Simulation summary

Compound  Space group  Method  Remark  Energy of mixing from GeO2 and TiO2 in the Pbcn structure [meV/atom]
TiGe3O8  P2, no. 3  rigid-ion Morse (force field)  -  6.103
Ti3GeO8  P2, no. 3  r²SCAN+rVV10  doubtful: it includes the strain energy of another functional's geometry  10.04